Calculated properties

With r2SCAN meta-GGA, we obtain for KTlF2 (R-3m) a magnetic moment of 0.00 μB/atom. With r²SCAN, from the optical spectrum, we obtain for MgHgIn (Imm2) a plasma energy of the free electrons of 8.31 eV. With r²SCAN, an upper bound, we obtain for CsPbF3 (R3c) a depth of the polar well of 4.8 meV per atom and a barrier to reversing the polarisation of 4.8 meV per atom. With HSE06 hybrid DFT, we obtain for SrGeSeS (Cmc2_1) a computed least direct gap of 2.00 eV. Calculations on Ba(N3)2 (R-3m) with HSE06 hybrid DFT yield a computed band gap of 5.08 eV. With r2SCAN meta-GGA, we obtain for rosiaite-type CaSb2O6 a formation energy of -2.06 eV/atom. Calculations on Nb2O5 (P1) with r2SCAN meta-GGA yield a density of 4.29 g/cm³, an energy above competing phases of 39 meV/atom and a cohesive energy of 6.72 eV/atom. In the lab, Nb2O5 (phase not stated) shows a density of 4.47 g/cm³ and a cohesive energy of 6.85 eV per atom (atomization enthalpy at 298 K, from measured heats, thermochemical cycle). With r2SCAN meta-GGA, we obtain for In3SbTe2 (P-3m1) a volume of 29.4 Å³/atom. With PBEsol, harmonic, we obtain for RbWN2 (Fd-3m) a lowest optical phonon at Γ (negative if imaginary) by PBEsol of -82 cm⁻¹, a highest phonon at Γ without the LO shift by PBEsol of 1067 cm⁻¹, a lowest phonon among the waves that double the cell (negative if imaginary) by PBEsol of -93 cm⁻¹, a most imaginary phonon (negative, or 0 if there is none) by PBEsol of -93 cm⁻¹ and a top of the phonon spectrum by PBEsol of 1067 cm⁻¹. With linear response in r²SCAN, we obtain for NaIr2Si2 (I4/mmm) an electron-phonon coupling λ in r2SCAN of 0.44. With PBEsol with the coupling to phonons, we obtain for ThSi2-type BaGe2 a Sommerfeld coefficient γ of 5.36 mJ/(mol K²). Calculations on ScAlSe3 (C2/m) with rev-vdW-DF2 yield a formation energy of -1.28 eV/atom. Calculations on RaBa3N (Cmcm) with r2SCAN meta-GGA yield a spin polarisation of the current, negative for the minority spin of 0.0 %, a lowest plasma frequency of any direction of 1.59 eV, a highest plasma frequency of any direction of 1.85 eV, a resistivity times mean free path of 41.3 10⁻¹⁶ Ω m², a resistivity times mean free path, along the best axis of 35.8 10⁻¹⁶ Ω m² and a resistivity times mean free path, along the worst axis of 53.2 10⁻¹⁶ Ω m². With r²SCAN+rVV10, we obtain for Cs2W2O7 (R-3m) a volume of 27.6 Å³/atom. With r²SCAN+rVV10, we obtain for LaCoBe2 (R3m) a volume of 15.8 Å³/atom. With DFT (PBEsol), we obtain for Li5Si (P6/mmm) a resistivity at 300 K of 31.1 μΩ cm. With an independent-particle absorption spectrum (r²SCAN, shifted to HSE06's gap), we obtain for ZnTe2O5 (Pbcn) a birefringence at 589 nm of 0.080, a refractive index at 589 nm of 2.21 and a computed height of the onset of absorption above the band gap of 0.48 eV. Calculations on BeCN2 (Cc) with r²SCAN+rVV10, averaged at 300 K yield a mean hole mass of 1.61 mₑ. Calculations on Li2Hg2Zn (P4/m) with r2SCAN meta-GGA yield a density of 9.23 g/cm³, an energy above competing phases of 65 meV/atom, a cohesive energy of 1.36 eV/atom and a states at Fermi level of 0.28 per eV per atom. Calculations on HgNbO3 (I4_1/amd) with r²SCAN+rVV10 yield a density of 7.57 g/cm³ and a cohesive energy of 5.37 eV/atom. With r2SCAN meta-GGA, we obtain for InSn2I5 (I4/mcm) (remark: or more) an electron mass in the heaviest direction of 50 mₑ. With r2SCAN meta-GGA, we obtain for Nb3Ir3As4 (R3m) a volume of 19.3 Å³/atom. Calculations on CaHgO2 (R-3m) (temperature: 300, bands: hse06, doping: 19) with Boltzmann transport at a constant relaxation time (r²SCAN's bands fitted to HSE06's, with spin-orbit coupling) yield a Seebeck coefficient with 10¹⁹ holes per cm³ at 300 K from the bands alone of 364 μV/K, a conductivity mass with 10¹⁹ holes per cm³ at 300 K of 1.50 mₑ, a complexity factor with 10¹⁹ holes per cm³ at 300 K of 1.2, a peak power factor with holes at 300 K for 10 fs of 10.1 μW/(cm K²), a peak power factor with holes at 300 K for 10 fs along the best axis of 18.7 μW/(cm K²) and a ratio of the best axis's peak power factor with holes at 300 K to the worst axis's at that doping of 3.3. With a constant relaxation time in r²SCAN, we obtain for ZnB2S4 (I-4) (temperature: 300, doping: 19) a Seebeck coefficient with 10¹⁹ electrons per cm³ at 300 K from the bands alone of -228 μV/K and a Seebeck coefficient with 10¹⁹ holes per cm³ at 300 K from the bands alone of 482 μV/K.